Computed values

When the reaction SiH3N(CH3)2* → N(CH3)2* + SiH3* on Si-terminated IrSi(011) (axes b < a < c) precovered with 19.1 Ir per nm² (supercell area of 1.57 nm²) is calculated with rev-vdW-DF2 (remark: this method missed its lab check on clean surfaces' barriers; only an estimate, as no saddle converged; a reactant or product has no intact minimum; the clean surface's value is doubtful; further bonds break past the saddle), the change in transition-state energy from the clean surface, with both energies relative to the gas is -0.26 eV. When a t-Hf$_{0.5}$Zr$_{0.5}$O$_2$ (101) slab in vacuum (P42/nmc, 6 cation layers) (indexed with a 3.6 × 3.6 × 5.2 Å unit cell, Hf and Zr alternating plane by plane, unpassivated faces, 2 In at Hf sites plus 1 vacant O site per 45 Å² cell, dopants in the outermost cation layer) is calculated with r2SCAN+rVV10 (remark: not checked against measurements; includes the doped film's leaving its phase), the mean doping-induced bond-vector change in cation layer 1 from the dopant-side face is 0.56 angstrom, the mean doping-induced bond-vector change in cation layer 2 from the dopant-side face is 0.50 angstrom, the mean doping-induced bond-vector change in cation layer 3 from the dopant-side face is 0.48 angstrom, the mean doping-induced bond-vector change in cation layer 4 from the dopant-side face is 0.48 angstrom, the mean doping-induced bond-vector change in cation layer 5 from the dopant-side face is 0.48 angstrom and the mean doping-induced bond-vector change in cation layer 6 from the dopant-side face is 0.47 angstrom. When an In atom (bonded to 6 O; 3.16 Å from the defect) at an O vacancy (charge +2; the missing O was bonded to 2 In and 1 Ga; nearest metals Ga at 2.1 Å, In at 2.3 Å, In at 3.2 Å, In at 3.2 Å and Zn at 4.0 Å) in amorphous InGaZnO4 of low density (4.75 g/cm³) is calculated with DFT-r2SCAN (remark: such values missed their lab check, which had only other elements; a learned potential made the glass; includes a lasting rearrangement of the glass), the indium-115 quadrupolar coupling C_Q is -284 MHz and the asymmetry parameter η of the electric field gradient tensor is 0.56. When an ordered monolayer of the amine C4H11N (R-NH2 → RNH2*, R = butyl) on pristine (111) facet of Ni (Γ = 5.5 molecules nm⁻², 2/cell) is calculated with r2SCAN+rVV10 on rev-vdW-DF2 geometries (remark: this kind of calculation missed its lab check; such changes were mostly too negative), the work function shift ΔΦ on coating is -3.24 eV.